Simulation summary

Q: What does r2SCAN-D4/SMD//B3LYP-D4 give for the reaction of aqueous OH⁻ with Si(SiH$_3$)$_3$-F (a cluster model of Si after halogen etching) that breaks the Si-F bond (1 further explicit water, etchant at 1 mol/L, associative path) (remark: this method missed its lab check; rough, as its top isn't a saddle; with so few waters the separated reactants lie too high, so the etchant seems too reactive)?
A: The Gibbs energy barrier at 25 °C (largest rise from the reactants or any minimum reached first) is 28.0 kJ/mol and the log10 of the Eyring rate per bond in s⁻¹ (25 °C, 1 mol/L of etchant) is 7.9.

Q: What does r²SCAN give for an O atom (bonded to 1 Ga and 3 Zn; 3.73 Å from the defect) at interstitial H (charge +1; as a hydroxyl; nearest metals Ga at 2.4 Å, Zn at 2.5 Å, Zn at 2.5 Å, Ga at 2.7 Å and Ga at 2.8 Å) in non-crystalline Ga-Zn oxide of metal composition Ga:Zn = 2:1 (remark: such values missed their lab check; a learned potential made the glass)?
A: The quadrupole coupling C_Q of ¹⁷O is 2.54 MHz and the field-gradient asymmetry η is 0.83.

Q: What does r2SCAN + SOC give for CaHg$_3$ (P6$_3$/mmc) (r2SCAN-optimized geometry)?
A: The ballistic conductance per area (across the (0001) plane) is 0.474 ×10¹⁵ S/m², the ballistic conductance per area (across the (10-10) plane) is 0.475 ×10¹⁵ S/m², the ballistic conductance per area (across the (11-20) plane) is 0.483 ×10¹⁵ S/m² and the ballistic conductance per area (across the (10-11) plane) is 0.493 ×10¹⁵ S/m².

Task: estimate the r2SCAN + harmonic transition-state theory result for S migration by the interstitial mechanism in Pd (Fm-3m) (under 1 bar of S2, as if the solution stayed dilute and no compound formed) (remark: not checked against measurements; run without spin, though r2SCAN would give the crystal moments; beyond the dilute limit, so only a formal value).
Answer: log10 of the permeability in atoms/(m s) (100 °C) 8.6 and log10 of the permeability in atoms/(m s) (400 °C) 12.5